Q: What does LAK on r2SCAN geometries give for an In atom (bonded to 4 O at 2.02 to 2.15 Å) in low-density amorphous InGaZnO4 (5.24 g/cm³) (defect-free, quenched sample 7) (remark: such values missed their lab check, which had only other elements; a learned potential made the glass)?
A: The C_Q (e²qQ/h) of ¹¹⁵In is 212 MHz.

Q: What does DFT (r2SCAN) give for an In atom (bonded to 7 O; to 6 O without the defect; 3.81 Å from the defect) at an O vacancy (charge 0; the missing O was bonded to 3 In; nearest metals In at 1.9 Å, In at 2.0 Å, In at 2.3 Å, In at 3.5 Å and In at 3.8 Å) in amorphous indium gallium zinc oxide with an atomic ratio of In:Ga:Zn = 10:1:1 (remark: such values missed their lab check, which had only other elements; a learned potential made the glass; it may ionize in a larger cell; the sign means little, as η is near 1)?
A: The C_Q (e²qQ/h) of ¹¹⁵In is 144 MHz and the asymmetry parameter η of the electric field gradient tensor is 0.96.

Task: estimate the DFT (r2SCAN) result for an In atom (bonded to 6 O; 2.70 Å from the defect) at interstitial H (charge +1; as a hydroxyl; nearest metals Ga at 2.4 Å, In at 2.7 Å, Ga at 3.0 Å, Ga at 3.0 Å and In at 3.1 Å) in amorphous In-Ga-O with In:Ga = 1:1 (remark: such values missed their lab check, which had only other elements; a learned potential made the glass).
Answer: C_Q (e²qQ/h) of ¹¹⁵In -207 MHz and asymmetry parameter η of the electric field gradient tensor 0.88

Task: estimate the LAK on r2SCAN geometries result for an In atom (bonded to 5 O; 2.44 Å from the defect) at interstitial H (charge -1; as a hydroxyl; nearest metals In at 2.4 Å, In at 2.6 Å, In at 2.6 Å, Ga at 2.7 Å and In at 3.0 Å) in amorphous In-Ga-Zn oxide (In:Ga:Zn = 5:1:3) (remark: such values missed their lab check, which had only other elements; a learned potential made the glass; the structure isn't a minimum in HSE06; it may ionize in a larger cell; metals trap two of the electrons, and in HSE06 such forms are almost never as stable as charge +1).
Answer: C_Q (e²qQ/h) of ¹¹⁵In -88 MHz